DFT results

fluorinated monoclinic HfO2(-111), with 18.3 F per nm², after adding 3.1 HF per nm², one impact of a neutral 25 eV Ar atom, incident along the normal, on a line that passes 1.60 Å from F 2.5 Å below the top and 0.76 Å from F 3.6 Å below the top, slab at 0 K, depths below the host's highest atom, negative above it by r2SCAN molecular dynamics (remark: one trajectory, not a mean) -> projectile depth after 364.4 fs -2.92 Å
amorphous mixed oxide of indium, gallium and zinc in the atomic proportions 2:1:2, Ga atom (bonded to 4 O and 1 H; to 4 O without the defect; 1.77 Å from the defect) at interstitial H (charge -1; as H on metal; nearest metals Zn at 1.6 Å, Ga at 1.8 Å, In at 2.8 Å, In at 3.1 Å and In at 3.3 Å) by DFT (r2SCAN) (remark: not checked against measurements; a learned potential made the glass; usually not the lowest form at this charge; without the cell's charged background, about 0.2 eV higher per unit of positive charge; with the core hole its sign may differ) -> initial-state gallium 1s core-electron binding energy minus its mean value in the film without defects -0.21 eV, change in the atom's initial-state Ga 1s binding energy on introducing the defect -0.32 eV
shorted capacitor of polar (Pca21) Hf0.5Zr0.5O2 (001) on Ti-ended TiN(111) and under Al(111), 8 cation planes thick, ordered alloy, rock-salt TiN and fcc Al strained to fit the film, abrupt single-domain model, polarization counted from cubic fluorite by RPBE on r2SCAN+rVV10 geometries (remark: not checked against measurements; the top electrode is strained by up to 6.9%; an electrode reconstructed) -> interface-averaged electron Schottky barrier in the up-polarized state minus that in the down-polarized state 0.52 eV, E_up − E_down per unit area -0.34 J m⁻²
α-cristobalite SiO2(101) with single silanols (one OH per surface Si) at 4.9 per nm², reaction O-Fe(iPr-amd)* + H2O + H2O → O-Fe(OH)* + HiPr-amd + H2O (co-reactant's ligand exchange; following O-H* + Fe(iPr-amd)2 → O-Fe(iPr-amd)* + HiPr-amd; the grafted Fe is bonded to one O and one OH of the surface; iPr-amd = N,N'-diisopropylacetamidinato), periodic surface cell, 1.63 nm² by rev-vdW-DF2//r2SCAN+rVV10 (remark: not checked against measurements) -> co-adsorption energy of the two molecules in the initial state, with negative values meaning binding -1.24 eV, reaction energy with both reactants and products at infinite separation 0.57 eV, energy of the separated products relative to the separated reactants, at the best site found 0.34 eV, ΔE_rxn from the separated reactants to the adsorbed products, prior to desorption -1.34 eV, total desorption energy of the two gaseous products 1.91 eV